Q: What does DD-r²SCANH with spin-orbit coupling give for CdAlSbTe in R3m, rhombohedral?
A: The calculated band gap is 1.75 eV.

Task: estimate the r2SCAN meta-GGA result for a (11-20) slab of Ca4CoO6 in R-3c, rhombohedral.
Answer: adsorption energy of H on an anion -1.55 eV